According to r2SCAN on HSE06 geometries, the Y_Al–N_i pair in 2H-aluminum nitride (charge 0, spin 1/2, about Cs symmetry, nucleus: N with 4 Al at 1.88 to 1.91 Å, 2.79 Å from the atom with the most spin, mean of 2 alike) has a ¹⁴N quadrupole coupling constant e²qQ/h of 0.41 MHz and a Voronoi spin population of the atom of 0.030 electrons.

At the r2SCAN on HSE06 geometries level, Cr on B's site in BN in F-43m (charge -2, spin 5/2, about Td symmetry, nucleus: N with 4 B at 1.56 to 1.57 Å, 4.69 Å from the atom with the most spin, mean of 4 alike) shows a ¹⁴N quadrupole coupling constant e²qQ/h of 0.06 MHz and a Voronoi spin population of the atom of 0.002 electrons.